Simulation summary

crystal  system  functional  remark  log10 k_des (s⁻¹) at 200 °C  log10 k_des (s⁻¹) at 300 °C  log10 k_des (s⁻¹) at 400 °C
SiH₃N(CH₃)₂ on the Mo/Si-terminated (110) surface of tetragonal MoSi₂  -  detailed balance with unit sticking on rev-vdW-DF2  this method missed its lab check on binding energies; some starts fell apart, so it may be short-lived  -0.5  2.7  5.0
Hdmpd adsorbed on Ru(10-15)  Hdmpd: 2,4-dimethyl-1,3-pentadiene  detailed balance with unit sticking on RPBE//rev-vdW-DF2  the same calculation in rev-vdW-DF2 missed its lab check on binding energies  2.4  5.3  7.2
CH2CCH2 adsorbed on Mo(111)  -  detailed balance with unit sticking on optB88-vdW//rev-vdW-DF2  the same calculation in rev-vdW-DF2 missed its lab check on binding energies  -9.6  -4.9  -1.7